With HSE, we obtain for CaMg5GaSn (C2/c) a formation energy per atom of -0.22 eV atom⁻¹. Calculations on Au2Cu (Cmmm) with PET-MAD-S 1.6 (machine-learned potential) yield a formation energy per atom of -0.01 eV atom⁻¹.